VFeZn (space group P3m1)
functional: r2SCAN
net magnetization: 0.36 μB per atom

Sc11Ga4Al9 (space group #65)
functional: r2SCAN
net magnetization: 0.00 μB per atom

Li2CaCrO4 (space group I-42m)
functional: r2SCAN+U
net magnetization: 0.00 μB per atom

Ac2Ni2Se (space group #166)
functional: r2SCAN+rVV10
net magnetization: 0.07 μB per atom

VMnPd6 (space group #123)
functional: r2SCAN
net magnetization: 0.00 μB per atom

LaMo(PO4)2 (space group #164)
functional: r2SCAN+U
net magnetization: 0.00 μB per atom

Ce4AmO10 (space group #139)
functional: r2SCAN
net magnetization: 0.33 μB per atom

Li4CuNi3O8 (space group #12)
functional: r2SCAN+U
net magnetization: 0.06 μB per atom

Al4V2O9 (space group #165)
functional: r2SCAN+U
net magnetization: 0.00 μB per atom

TlMoCl5 (space group P-1)
functional: r2SCAN+U+rVV10
net magnetization: 0.29 μB per atom

RbCr(SeO4)2 (space group #147)
functional: r2SCAN
net magnetization: 0.00 μB per atom

Sc11Ir4In9 (space group #65)
functional: r2SCAN
net magnetization: 0.03 μB per atom

Am4Pd3Au (space group #25)
functional: r2SCAN
net magnetization: 3.52 μB per atom

NaCeSeS (space group #160)
functional: r2SCAN+rVV10
net magnetization: 0.25 μB per atom

Mn2Rh (space group #62)
functional: r2SCAN
net magnetization: 0.00 μB per atom

Gd2ZnSb4 (space group #115)
functional: r2SCAN+rVV10
net magnetization: 0.00 μB per atom